ordered PtI0.5BrCl1.5 (Cc, #9) was studied in DFT-r2SCAN, where its effective mass of electrons equals 0.68 m₀.